We ran DFT-r2SCAN on a neutral Cu vacancy (V_{Cu}) in C16 Al2Cu (Cu-rich) and found that its formation energy is 1.1 eV.
When a neutral O vacancy in SrZrTeO6 [P312] (O-rich) is calculated with DFT-r2SCAN, the formation energy is 3.3 eV.
When a neutral N vacancy (V_{N}) in Al3Zr5N [P6_3/mcm] (N-rich) is calculated with DFT-r2SCAN, the formation energy is 3.6 eV.
When a neutral Rh vacancy (V_{Rh}) in Rh3Cr2 [Cmcm] (Rh-rich) is calculated with r²SCAN+rVV10, the formation energy is 2.2 eV.
We ran DFT-r2SCAN on a neutral Au vacancy in LuAu2In [Fm-3m] (Au-rich) and found that its formation energy is 0.8 eV.
We ran r²SCAN+rVV10 on a neutral Ge vacancy (V_{Ge}) in GeTe2 [I-42d] (Ge-rich) and found that its formation energy is 1.1 eV.
When a neutral Te vacancy (V_{Te}) in CdAg2SiTe4 [I-4] (Te-rich) is calculated with r²SCAN+rVV10, the formation energy is 2.1 eV.
When a neutral Cu vacancy (V_{Cu}) in stannite-type CdCu2SiTe4 (Cu-rich) is calculated with DFT-r2SCAN, the formation energy is 0.2 eV.
When a neutral Te vacancy in defect chalcopyrite HgGa2Te4 [I-4] (Te-rich) is calculated with r²SCAN+rVV10, the formation energy is 1.9 eV.
When a neutral Te vacancy (V_{Te}) in Sn2NaTe3 [C2/m] (Te-rich) is calculated with r²SCAN+rVV10, the formation energy is 1.1 eV.
When a neutral Ag vacancy (V_{Ag}) in GaCdAgTe3 [C222_1] (Ag-rich) is calculated with DFT-r2SCAN, the formation energy is 0.6 eV.
We ran DFT-r2SCAN on a neutral O vacancy (V_{O}) in ordered Hg0.5Zn0.5O [R-3m] (O-rich) and found that its formation energy is 1.7 eV.
We ran DFT-r2SCAN on a neutral Al vacancy (V_{Al}) in ordered Ga0.5Al0.5As0.5P0.5 [R3m] (Al-rich) and found that its formation energy is 4.6 eV.
We ran r²SCAN+rVV10 on a neutral Pb vacancy in BaPb3Te4 [Cmmm] (Pb-rich) and found that its formation energy is 2.3 eV.
When a neutral O vacancy in scheelite-type YVO4 [I41/a] (O-rich) is calculated with DFT-r2SCAN, the formation energy is 4.8 eV.
We ran DFT-r2SCAN on a neutral Ga vacancy (V_{Ga}) in pyroxene-type GaBiO3 (Ga-rich) and found that its formation energy is 7.7 eV.
We ran r²SCAN+rVV10 on a neutral Hg vacancy in Hg2TeS [R3m] (Hg-rich) and found that its formation energy is 0.9 eV.
When a neutral Sb vacancy (V_{Sb}) in YSb3S6 [P2_1/m] (Sb-rich) is calculated with r²SCAN+rVV10, the formation energy is 0.9 eV.
We ran DFT-r2SCAN on a neutral O vacancy in Ca2GdO3 [P-3m1] (O-rich) and found that its formation energy is 6.8 eV.
We ran DFT-r2SCAN on a neutral N vacancy (V_{N}) in ZnHf2N [P6_3/mmc] (N-rich) and found that its formation energy is 4.7 eV.
When a neutral O vacancy (V_{O}) in pyrochlore Cd2Sb2O7 (O-rich) is calculated with DFT-r2SCAN, the formation energy is 3.3 eV.
We ran r²SCAN+U on a neutral O vacancy (V_{O}) in FeNa2KO3 [Pnma] (O-rich) and found that its formation energy is 4.0 eV.
When a neutral S vacancy in Al4GeS4 [Pa-3] (S-rich) is calculated with DFT-r2SCAN, the formation energy is 3.7 eV.
We ran DFT-r2SCAN on a neutral Mn vacancy (V_{Mn}) in Pt5MnSi [P4/mmm] (Mn-rich) and found that its formation energy is 3.4 eV.